Computed values

We ran HSE06 on VBiO5 (space group C2/c) and found that its calculated smallest direct gap is 2.305 eV.